| Formula | Case | Theory | Remark | d$_{min}$(Zr_ads-F_surf) [Å] | d$_{min}$(N_ads-Zn_surf) [Å] | Largest change in Zr-N bond length on adsorption [Å] | Largest change in C-N bond length on adsorption [Å] |
|---|---|---|---|---|---|---|---|
| Zr(NEtMe)4 adsorbed on fluorinated wurtzite ZnO(10-10), with 11.9 F per nm² | non-dissociative adsorption, θ = 0.50 nm⁻² | r2SCAN+rVV10 | the surface is metastable, as it has a lower form; a bond of the surface opens | 2.20 | 1.95 | 0.223 | 0.033 |